Calculated properties

According to DFT-r2SCAN, Sr2Pd15Bi2 intermetallic (space group R-3m, no. 166) has a mean Bader basin volume (Sr) of 17.9 Å³, a mean Bader basin volume (Pd) of 18.0 Å³ and a mean Bader basin volume (Bi) of 21.0 Å³.

According to DFT-r2SCAN, MgAu2Al intermetallic (space group P4/mmm, no. 123) has a mean Bader basin volume (Mg) of 5.3 Å³, a mean Bader basin volume (Au) of 26.4 Å³ and a mean Bader basin volume (Al) of 8.3 Å³.

According to DFT-r2SCAN, Ce3AlC (cerium aluminum carbide) (space group Pm-3m, no. 221) has a mean Bader basin volume (Ce) of 23.6 Å³, a mean Bader basin volume (Al) of 38.1 Å³ and a mean Bader basin volume (C) of 15.1 Å³.

According to DFT-r2SCAN, BaSr4Ir (space group C2/m) has a mean Bader basin volume (Ba) of 62.5 Å³, a mean Bader basin volume (Sr) of 43.1 Å³ and a mean Bader basin volume (Ir) of 51.0 Å³.

According to DFT-r2SCAN, V6Cr5Ir intermetallic (space group Immm, no. 71) has a mean Bader basin volume (V) of 10.9 Å³, a mean Bader basin volume (Cr) of 13.5 Å³ and a mean Bader basin volume (Ir) of 21.7 Å³.

At the DFT-r2SCAN level, Y3AsP2 (space group P-3m1, no. 164) shows a mean Bader basin volume (Y) of 15.2 Å³, a mean Bader basin volume (As) of 32.9 Å³ and a mean Bader basin volume (P) of 31.3 Å³.

According to DFT-r2SCAN, YZr2Zn intermetallic (space group Immm, no. 71) has a mean Bader basin volume (Y) of 17.9 Å³, a mean Bader basin volume (Zr) of 24.6 Å³ and a mean Bader basin volume (Zn) of 25.0 Å³.

At the DFT-r2SCAN level, Sr3Rh4As4 (strontium rhodium arsenide) (space group Pmmm, no. 47) shows a mean Bader basin volume (Sr) of 17.7 Å³, a mean Bader basin volume (Rh) of 21.7 Å³ and a mean Bader basin volume (As) of 22.1 Å³.